Simulation summary

Within GGA-PBEsol, ordered Sb0.5P1.5Ga (I-4m2, #119) is found to have a formation energy of 0.0 eV/atom.
In2AlNSb2 (Imm2) was studied in PET-OMAD-S (machine-learned potential), where its formation energy equals 0.0 eV/atom.
Within vdW-DF-cx, the hafnium molybdenum oxide HfMoO4 (P4/mmm, #123) (remark: not the ground state; doubtful: it includes the strain energy of another functional's geometry) is found to have a formation energy of -2.7 eV/atom.
ordered Hf0.75Zr0.25O2 (P-4m2, #115) was studied in r²SCAN, where its formation energy equals -3.9 eV/atom.
Within rVV10, ordered CuGeSeTe0.5S0.5 (Pm, #6) is found to have a formation energy of -0.1 eV/atom.
the strontium zirconium lead oxide Sr2ZrPbO6 (P4/mmm, #123) was studied in LDA (remark: doubtful: it includes the strain energy of another functional's geometry), where its formation energy equals -2.8 eV/atom.
V3TiS4Se4 (P-6m2, #187) was studied in GGA-PBE (remark: doubtful: it includes the strain energy of another functional's geometry), where its formation energy equals -0.9 eV/atom.
Within r²SCAN, CoFe intermetallic (Amm2, #38) (remark: doubtful: it includes the strain energy of another functional's geometry) is found to have a formation energy of -0.1 eV/atom.
Within SevenNet-l3i5 (machine-learned potential), the hafnium molybdenum nitride HfMo2N3 (P-6m2, #187) is found to have a formation energy of -0.7 eV/atom.
Ni2SiAs (Pmn21, #31) was studied in MACE-MPA-0 (machine-learned potential), where its formation energy equals -0.4 eV/atom.
SrScIr4 intermetallic (F-43m, #216) was studied in SevenNet-l3i5 (machine-learned potential), where its formation energy equals -0.5 eV/atom.
Zn2SSe (Cm) was studied in PET-OMAD-S (machine-learned potential), where its formation energy equals -0.7 eV/atom.